We ran RPBE//r2SCAN+rVV10 on the reaction H* + H* → H2(g) (recombinative desorption) at two top atoms that face each other across a trough (Ge-H and Sn-H) on H-covered Ge(110) (1.36 nm² cell) (remark: not checked against measurements) and found that its reaction energy to the separated products is 0.75 eV, its ΔE_rxn (adsorbed products, before desorption) is 0.78 eV and its desorption energy of the gaseous product is -0.03 eV. When Pt growth on Pt(111) by thermal ALD with sequential exposures to Pt(CH3)2(1,5-COD) and NH3 (doses: 10 Pa for 2 s then 100 Pa for 10 s, with 5 s purges, cod: 1,5-cyclooctadiene) is calculated with a mean-field microkinetic model on rev-vdW-DF2 (worse than guessing on published processes) (remark: this model missed its lab check; the precursor already loosens a ligand as it lands; the model has no sink for the precursor's carbon, so any that stays limits growth; rests on which adsorbates are assumed to crowd each other; the precursor may go on decomposing, so the real window may end far lower; the film may be impure), the bottom of the ALD process temperature window, scan of 50–400 °C is 400 °C. We ran PBEsol ΔSCF on r2SCAN+rVV10 geometries on a Cl atom (in ClH2Si; bonded to Si) of reacted SiH2Cl2 (split into ClH2Si (on O) and Cl (on Zn)) on (0001) face of wurtzite-structure ZnO after hydroxylation, carrying 5.6 OH bridges per nm² (adsorption density 0.92 nm⁻²) (remark: not checked against measurements; the slab has an unscreened polarization field; other products may be lower) and found that its ΔBE(Cl 2p3/2) vs. Cl bonded to Si in SiH2Cl2(g) is -3.33 eV. We ran PBEsol on rescaled r2SCAN geometries on a freestanding [110]-oriented nanowire, 0.99 nm in diameter, of Al3 Os2 in I4/mmm (25 atoms/cell, cell formula Al15Os10) (remark: partly reconstructed from the ideal cut; functionals differ widely on its moments) and found that its max. site magnetic moment is 0.00 μB. When the band of the C-H stretch of CH3 bonded to N (the 2nd highest in wavenumber of 3 such; 2 modes per cell) at the reacting site after the step Hf(NMe2)4 → Hf(NMe2)3* + NMe2* on bare Ge(100), with buckled dimers (p(2×2)) (1.3 nm² cell) is calculated with DFT-PBEsol (remark: another conformer than in r2SCAN+rVV10; the product may have lower forms), the mean internuclear distance r of the bonds taking part in the stretch is 1.117 Å. We ran r2SCAN with a full core hole on an O atom (of a hydroxyl; neighbours Ga at 1.89 Å (which has 4 O), Ga at 1.89 Å (4 O); H at 0.973 Å; 0.97 Å from the defect) at interstitial H (charge +1; as a hydroxyl; nearest metals Ga at 2.4 Å, Ga at 2.4 Å, Ga at 2.8 Å, Ga at 3.0 Å and Ga at 3.1 Å) in amorphous GaZnO_x (Ga/Zn = 5/1) (remark: such values missed their lab check; a learned potential made the glass) and found that its defect-induced shift of the same atom's O K-edge onset is 2.38 eV and its ΔE_centroid (O K-edge XAS, relative to the same atom without the defect) is 0.73 eV. When iron incorporated on the zirconium sublattice (Fe_Zr) in orthorhombic perovskite lead zirconium oxide in Pbam (dopant-favourable growth limit, (Δμ_Fe, Δμ_Zr) = (-2.59, -9.04) eV with respect to the elements) is calculated with r2SCAN with HSE06 band edges (remark: not checked against measurements), the defect formation energy at the valence band maximum (q = +3) is -0.52 eV, the defect formation energy at the valence band maximum (q = +1) is 0.44 eV, the defect formation energy at the valence band maximum (q = 0) is 1.12 eV, the defect formation energy at the valence band maximum (q = -1) is 1.96 eV, the defect formation energy at the valence band maximum (q = -2) is 4.75 eV and the defect formation energy at the valence band maximum (q = -3) is 8.40 eV. When a vacancy–silicon defect pair (V_As–Si_Al) in cubic aluminium arsenide (ground-state configuration in each charge state) is calculated with hybrid DFT (HSE06) (remark: not checked against measurements), the relaxation volume for q = -1, EF at the VBM is -27.0 Å³, the relaxation volume for q = -1, EF at the CBM is -23.5 Å³, the lower bound over defect orientations of the formation energy change per unit tensile biaxial strain in the (001) plane, charge -1, Fermi level at VBM is 117 meV/%, the max. slope of formation energy vs. (001) biaxial tensile strain across orientational variants of the defect, q = -1, EF = VBM is 142 meV/%, the strain derivative of the defect formation energy for uniaxial stress along [110] (tensile strain positive), charge state -1, EF at the VBM, minimum over defect orientations is -5 meV/% and the strain coefficient of the formation energy (tension positive) for uniaxial loading along [110] with free lateral relaxation, most positive over orientations, charge -1, Fermi level at EV is 143 meV/%. When a-In-Hf-O (In:Hf = 5:1) containing an H_i defect (EF at CBM, ½H2 as reference state, 155-atom structure no. 3) is calculated with HSE06 (relaxed in HSE06) (remark: a learned potential made the glass; the activation energy is too high, to judge by measurements on In-Ga-Zn oxides), the ΔEf(min) + ΔEm(long-range) for charge state +1 is 0.34 eV. We ran DFT (r2SCAN) on Ta substituting for Si at the 30° Si-core basal Shockley partial in carborundum (SiC) in P6_3mc (4H polytype, Burgers vector 1/3⟨1-100⟩, line along ⟨11-20⟩, glide plane (0001), core structure: glide set, with its core atoms paired along the line, one defect per 12.3 Å of line) (remark: this method missed its lab check in Si) and found that its defect–dislocation binding energy for q = +1, positive for attraction is 0.74 eV and its defect–dislocation binding energy for q = 0, positive for attraction is 1.15 eV. When the dissociation of adsorbed SiI4 into adsorbed SiI3 and I on the Si/Ti-terminated Ti5Si3(0001) surface is calculated with harmonic transition-state theory on r2SCAN+rVV10//rev-vdW-DF2 (remark: the same calculation in rev-vdW-DF2 missed its lab check on barriers; run without spin, with rev-vdW-DF2's change with spin added; the program warned about an electronic state; an earlier saddle may be higher; it probably has a faster way to split; no saddle, and the path may rise further), the log10(kf/s⁻¹) at 200 °C is 12.1, the log10(kf/s⁻¹) at 300 °C is 12.1, the log10(kf/s⁻¹) at 400 °C is 12.2, the log10(k_rev/s⁻¹) at 300 °C, per site at unit coverages is -20.6 and the log10 γ at 300 °C, γ = reaction probability per gas-surface collision is 0.0. We ran rev-vdW-DF2 on the band of the scissor of NH2 bonded to Si (4 modes per cell) at the reacting site before the step N-H* + HfCl4 → N-HfCl3* + HCl on β-Si3N4(0001) (NH2: 6.0 nm⁻², NH: 6.0 nm⁻²) (slab model with a cell area of 1.5 nm²) (remark: not checked against measurements) and found that its IR intensity per cell with the field normal to the surface is 120 km/mol. We ran LC-ωPBE-D3(BJ)/SMD//B3LYP-D4 on the aqueous cleavage of the Si-Si bond of Si(OSiH3)(SiH3)2-SiH3 (a cluster model of silicon under its native oxide) by OH⁻ (3 further explicit waters, etchant at 1 mol/L, associative path) (remark: this method missed its lab check) and found that its ΔG_TS1 referenced to the separate reactants (Si–O bond making and H transfer, T = 25 °C) is 35.6 kJ mol⁻¹ and its free energy of the second transition state (Si–Si bond breaking) with respect to the isolated reactants at 25 °C is 41.8 kJ mol⁻¹. When a vacancy–hafnium defect pair (V_O–Hf_Al) in α-aluminium oxide (charge -2, spin 1/2, about C1 symmetry, nucleus: Al with 3 O at 1.92 to 2.08 Å, 2.63 Å from the atom with the most spin) is calculated with PBEsol on HSE06 geometries, the ²⁷Al nuclear quadrupole coupling constant (NQCC) is -11.7 MHz and the site spin magnetisation (Voronoi-cell integration) is 0.162 electrons. We ran r2SCAN+rVV10//rev-vdW-DF2 on the reaction Ni(iPr-dad)2(g) + AlH3(N(CH3)3)(g) → NiAl(s) + 2 iPr-dad(g) + N(CH3)3(g) + 3/2 H2(g) (iPr-dad: 1,4-diisopropyl-1,4-diazabutadiene) (remark: this method missed its lab check, putting depositions too far uphill) and found that its electronic energy of reaction is -0.38 eV, its reaction free energy at 200 °C with each gas at 1 bar is -2.43 eV, its reaction free energy at 300 °C with each gas at 1 bar is -2.82 eV and its reaction free energy at 400 °C with each gas at 1 bar is -3.22 eV. We ran DFT (r2SCAN) on an O atom (bonded to 1 In, 1 Ga and 1 Zn; 3.25 Å from the defect) at interstitial H (charge -1; as a hydroxyl; nearest metals Zn at 2.5 Å, Zn at 2.6 Å, In at 2.8 Å, Ga at 3.0 Å and In at 3.2 Å) in amorphous InGaZnO_x (In/Ga/Zn molar ratio 2/1/3) (remark: not checked against measurements; a learned potential made the glass; it may ionize in a larger cell; metals trap two of the electrons, and in HSE06 such forms are almost never as stable as charge +1; includes a lasting rearrangement of the glass; without the cell's charged background, about 0.2 eV higher per unit of positive charge; with the core hole its sign may differ) and found that its O 1s binding energy shift without final-state effects, relative to the O average in the defect-free film is 0.08 eV and its change in the atom's initial-state O 1s binding energy on introducing the defect is 0.34 eV.